DFT results

Task: estimate the r²SCAN result for Ca$_{6}$PdZn$_{5}$ in Cmmm.
Answer: DOS at the Fermi level 0.67 per eV per atom